DFT results

Ba1 Ge1 Pt1 (P213) by r2SCAN -> N(E_F) including spin-orbit coupling 0.21 per eV per atom
Sr2Pd9Al16 (Immm) by r2SCAN -> Fermi-level density of states 0.30 per eV per atom
Ba1 Mo1 O6 Se1 (P21/c) by r2SCAN -> theoretical E_g 3.42 eV
C4H16I4N2O2Pb (P21/c) by r²SCAN+rVV10 -> distance to the convex hull 86 meV per atom, E_coh per atom 3.65 eV atom⁻¹, ρ_calc 3.52 g/cm3, formation energy with SOC -0.451 eV atom⁻¹